DFT results

When an O atom (bonded to 2 Ga and 1 Zn at 1.80 to 1.95 Å) in low-density amorphous InGaZnO4 (5.24 g/cm³) (quenched sample no. 2, free of defects) is calculated with LAK on r2SCAN geometries (remark: such values missed their lab check; a learned potential made the glass), the quadrupole coupling C_Q of ¹⁷O is 4.63 MHz.